{"compound": "Pa2O4Se", "space_group": "R-3m", "method": "r²SCAN shifted to the HSE06 gap", "calculated blueshift of the absorption onset from the bandgap [eV]": 0.20, "optical absorption edge at 10 μm⁻¹ (direct transitions only) [eV]": 1.98, "direct absorption coefficient at 589 nm [per μm]": 16, "limiting efficiency of a 0.5-micrometre-thick solar cell based on the direct absorption spectrum [%]": 21.1}
{"compound": "AgSnAsSe3", "space_group": "#11", "method": "r²SCAN+rVV10 shifted to the HSE06 gap", "calculated blueshift of the absorption onset from the bandgap [eV]": 0.20, "optical absorption edge at 10 μm⁻¹ (direct transitions only) [eV]": 1.48, "direct absorption coefficient at 589 nm [per μm]": 54, "limiting efficiency of a 0.5-micrometre-thick solar cell based on the direct absorption spectrum [%]": 23.6}